Computed values

AlO(OH)·H<sub>2</sub>O [P2<sub>1</sub>, #4]; r²SCAN+D4; net moment 0.00 μB per atom
LiNSr [P-6m2, #187]; r²SCAN+rVV10; net moment 0.00 μB per atom